cubic Na2RbAs (Fm-3m) by LDA => directionally averaged hole effective mass (harmonic mean) 0.119 m0
beta-erbium dihydride (Fm-3m), (110) biaxial strain, ε = +1% by PBEsol => magnetization M 0.81 μB per atom